DFT (r2SCAN) run on MnO6RuSr2 (space group I4/m), (100) face finished: surface energy = 1.26 J/m²